Formula; Case; Theory; Remark; NQCC C_Q for ¹⁷O [MHz]; Electric-field-gradient (EFG) asymmetry η
reduced-density amorphous InGaZnO₄ (ρ = 5.53 g cm⁻³); "O atom (bonded to 1 In and 2 Ga; 2.76 Å from the defect) (the lower in coupling of 2 such) at an O vacancy holding one H (charge +1; as H on metal; the missing O was bonded to 2 In, 1 Ga and 1 Zn; nearest metals Ga at 1.7 Å, Zn at 2.0 Å, In at 2.6 Å, In at 2.9 Å and Ga at 3.2 Å)"; r²SCAN; "such values missed their lab check; a learned potential made the glass"; 5.61; 0.59